InGeS3 in P-31m was studied in the study of doping limits (r2SCAN+rVV10, against HSE06's band edges), where its depth of the n-type pinning level below the bottom of the conduction band equals -0.13 eV.